Simulation summary

[PBE0] TiSi2O6 in C222, C222 site ordering, fraction of unlike pairs = 33% (remark: doubtful: it includes the strain energy of another functional's geometry): total energy with respect to the C222 configuration with 67% unlike-atom pairs = 15.10 meV/atom